Computed values

When a (001) film of SrMg2Ag (about 13 Å thick) is calculated with GGA-PBEsol, the vacuum work function is 3.31 eV.